| compound | space group | case | method | result |
|---|---|---|---|---|
| theta-TaN | P-6m2 | F substituting for N, 1 in 18 | DFT-r2SCAN | lattice parameter along the a axis 2.938 Å; c-axis length 2.915 Å; doped-site bond distance d_avg, averaged over the 6 nearest neighbours 2.324 Å; volume change per atom 1.176 % |
| InAl4N4Sb | I-4, tetragonal | - | DFT-HSE06 | lattice parameter along the a axis 7.477 Å; c-axis length 4.980 Å; mass per unit volume 4.777 g/cc; mean nearest-neighbour distance 2.006 Å; mean interatomic distance between antimony and its 4 nearest neighbouring atoms 2.507 Å |
| AgInSe2 | P3m1 | P substituting for Se (next to 3 Ag and 1 In), 1 in 18 | DFT-r2SCAN | lattice parameter along the a axis 4.293 Å; c-axis length 7.049 Å; doped-site bond distance d_avg, averaged over the 4 nearest neighbours 2.392 Å; volume change per atom -0.936 % |
| Nb4ZnAlC2 | P-6m2, hexagonal | N(C), 1 of 8 replaced | DFT-r2SCAN | lattice parameter along the a axis 3.124 Å; c-axis length 13.76 Å; doped-site bond distance d_avg, averaged over the 6 nearest neighbours 2.173 Å; volume change per atom -0.382 % |
| Ta2MoCo8Ni | P3m1, trigonal | - | DFT-PBEsol | lattice parameter along the a axis 4.630 Å; c-axis length 7.531 Å |
| Ca2Sn3O8 | C2/m, monoclinic | - | DFT-r2SCAN | lattice parameter along the a axis 11.36 Å; b 6.349 Å; c-axis length 5.335 Å |
| PtNiCuAl3 | P3m1, trigonal | - | DFT-r2SCAN | lattice parameter along the a axis 4.191 Å; c-axis length 5.143 Å |
| Mg3Cd3SeSTe4 | Cm, monoclinic | - | DFT-r2SCAN | lattice parameter along the a axis 19.16 Å; b 4.488 Å; c-axis length 8.945 Å; mass per unit volume 4.582 g/cc; mean nearest-neighbour distance 2.667 Å; β (conventional cell) 103.5 ° |
| TiTe3 | P-1, triclinic | - | rVV10 | lattice parameter along the a axis 3.785 Å; b 6.017 Å; c-axis length 10.08 Å; mass per unit volume 6.299 g/cc; mean nearest-neighbour distance 2.860 Å; mean interatomic distance between titanium and its 8 nearest neighbouring atoms 2.961 Å |
| VPd3Cu2 | P4/mmm | - | DFT-r2SCAN | lattice parameter along the a axis 2.749 Å; c-axis length 10.69 Å; mass per unit volume 10.22 g/cc; mean nearest-neighbour distance 2.628 Å; shortest interatomic distance 2.601 Å |
| Cu2O3 | Fdd2, orthorhombic | Zn(Cu), 1 of 12 replaced | DFT-r2SCAN | lattice parameter along the a axis 9.600 Å; b 12.05 Å; c-axis length 3.423 Å; doped-site bond distance d_avg, averaged over the 4 nearest neighbours 2.016 Å; volume change per atom 0.993 % |
| Hf3AlN | Cmcm, orthorhombic | Si(Al), 1 of 6 replaced | DFT-r2SCAN | lattice parameter along the a axis 3.311 Å; b 11.32 Å; c-axis length 8.788 Å; doped-site bond distance d_avg, averaged over the 8 nearest neighbours 2.805 Å; volume change per atom -0.924 % |